| Formula | Symmetry | System | Functional | Remark | Seebeck coefficient at 900 K (doping 1e+18 per cm³) [μV/K] | Seebeck coefficient at 900 K (doping 1e+19 per cm³) [μV/K] | Seebeck coefficient at 900 K (doping 1e+20 per cm³) [μV/K] | Seebeck coefficient at 900 K (doping 1e+21 per cm³) [μV/K] |
|---|---|---|---|---|---|---|---|---|
| CuGa(SO4)2 | C2/m | holes | r²SCAN + spin-orbit coupling | The holes are so heavy that they may hop rather than move in bands, which the calculation assumes | 825 | 627 | 428 | 224 |
| ordered Cd0.5Zn0.5Se0.5S0.5 | P3m1 | hole-type charge carriers | r²SCAN + spin-orbit coupling | - | 693 | 495 | 304 | 144 |